compound & symmetry & system & method & remark & result \\
\hline
orthorhombic Cd$_{2}$ZnSe$_{2}$S & Cmc2$_{1}$, #36 & hole carriers & r²SCAN+SOC & - & thermopower S with 1e+18 carriers/cm³ at 900 K 682 μV/K; thermopower S with 1e+19 carriers/cm³ at 900 K 485 μV/K; thermopower S with 1e+20 carriers/cm³ at 900 K 293 μV/K; thermopower S with 1e+21 carriers/cm³ at 900 K 132 μV/K \\
Ag2CuPTe4 & I-4 & electron carriers & r²SCAN+SOC & The undoped crystal's own electrons and holes change the coefficient by 10 μV/K or more up to 10¹⁹ per cm³ at 300 K, up to 10²⁰ at 600 K and up to 10²⁰ at 900 K, and the second set's often at heavier doping and lower temperature too. Those values, of which some even have their sign reversed, hang on the overlap, and on giving electrons and holes the same relaxation time. r2SCAN can close a real gap. HSE06 gives these bands a gap of 0.37 eV & thermopower S with 1e+18 carriers/cm³ at 900 K 28 μV/K; thermopower S with 1e+19 carriers/cm³ at 900 K 19 μV/K; thermopower S with 1e+20 carriers/cm³ at 900 K -56 μV/K; thermopower S with 1e+21 carriers/cm³ at 900 K -94 μV/K \\
orthorhombic gallium tantalate (GaTaO$_{4}$) & Cmmm, #65 & CB electrons & r²SCAN+SOC & - & thermopower S with 1e+18 carriers/cm³ at 900 K -627 μV/K; thermopower S with 1e+19 carriers/cm³ at 900 K -430 μV/K; thermopower S with 1e+20 carriers/cm³ at 900 K -242 μV/K; thermopower S with 1e+21 carriers/cm³ at 900 K -110 μV/K \\
tetragonal silver(I,III) oxide (AgO) & I4$_{1}$/a, #88 & CB electrons & HSE06+SOC & - & thermopower S with 1e+18 carriers/cm³ at 900 K -228 μV/K; thermopower S with 1e+19 carriers/cm³ at 900 K -487 μV/K; thermopower S with 1e+20 carriers/cm³ at 900 K -329 μV/K; thermopower S with 1e+21 carriers/cm³ at 900 K -138 μV/K \\
hexagonal K$_{3}$Si(NO$_{3}$)F$_{6}$ & P6$_{3}$/mmc, #194 & hole carriers & HSE06+SOC & The holes are so heavy that they may hop rather than move in bands, which the calculation assumes & thermopower S with 1e+18 carriers/cm³ at 900 K 759 μV/K; thermopower S with 1e+19 carriers/cm³ at 900 K 561 μV/K; thermopower S with 1e+20 carriers/cm³ at 900 K 362 μV/K; thermopower S with 1e+21 carriers/cm³ at 900 K 158 μV/K \\
orthorhombic AgCu$_{2}$PS$_{4}$ & Pmn2$_{1}$, #31 & hole carriers & r²SCAN+SOC & - & thermopower S with 1e+18 carriers/cm³ at 900 K 694 μV/K; thermopower S with 1e+19 carriers/cm³ at 900 K 496 μV/K; thermopower S with 1e+20 carriers/cm³ at 900 K 307 μV/K; thermopower S with 1e+21 carriers/cm³ at 900 K 159 μV/K \\
orthorhombic YPS & Pnma, #62 & hole carriers & HSE06+SOC & - & thermopower S with 1e+18 carriers/cm³ at 900 K -144 μV/K; thermopower S with 1e+19 carriers/cm³ at 900 K 484 μV/K; thermopower S with 1e+20 carriers/cm³ at 900 K 333 μV/K; thermopower S with 1e+21 carriers/cm³ at 900 K 152 μV/K \\
Ba3ZnPtO6 & R-3c & holes & r²SCAN+SOC & - & thermopower S with 1e+18 carriers/cm³ at 900 K 776 μV/K; thermopower S with 1e+19 carriers/cm³ at 900 K 577 μV/K; thermopower S with 1e+20 carriers/cm³ at 900 K 378 μV/K; thermopower S with 1e+21 carriers/cm³ at 900 K 175 μV/K \\
triclinic C$_{3}$H$_{9}$Li$_{2}$NO$_{7}$S & P$\bar{1}$, #2 & CB electrons & r²SCAN+SOC & The electrons are so heavy that they may hop rather than move in bands, which the calculation assumes & thermopower S with 1e+18 carriers/cm³ at 900 K -750 μV/K; thermopower S with 1e+19 carriers/cm³ at 900 K -552 μV/K; thermopower S with 1e+20 carriers/cm³ at 900 K -352 μV/K; thermopower S with 1e+21 carriers/cm³ at 900 K -146 μV/K \\
rhombohedral ScInSe$_{2}$ & R3m, #160 & hole carriers & r²SCAN+SOC & The undoped crystal's own electrons and holes change the coefficient by 10 μV/K or more up to 10¹⁹ per cm³ at 300 K, up to 10¹⁹ at 600 K and up to 10²⁰ at 900 K, and the second set's often at heavier doping and lower temperature too. Those values, of which some even have their sign reversed, hang on the gap, and on giving electrons and holes the same relaxation time. r2SCAN usually makes a gap too narrow. HSE06 gives these bands a gap of 0.36 eV & thermopower S with 1e+18 carriers/cm³ at 900 K 3 μV/K; thermopower S with 1e+19 carriers/cm³ at 900 K 22 μV/K; thermopower S with 1e+20 carriers/cm³ at 900 K 94 μV/K \\
orthorhombic MgZn$_{2}$O$_{3}$ & Imm2, #44 & hole carriers & HSE06+SOC & - & thermopower S with 1e+18 carriers/cm³ at 900 K 820 μV/K; thermopower S with 1e+19 carriers/cm³ at 900 K 622 μV/K; thermopower S with 1e+20 carriers/cm³ at 900 K 425 μV/K; thermopower S with 1e+21 carriers/cm³ at 900 K 237 μV/K \\
tetragonal AgCuZnSnTe$_{4}$ & I$\bar{4}$, #82 & CB electrons & HSE06+SOC & - & thermopower S with 1e+18 carriers/cm³ at 900 K -93 μV/K; thermopower S with 1e+19 carriers/cm³ at 900 K -189 μV/K; thermopower S with 1e+20 carriers/cm³ at 900 K -156 μV/K \\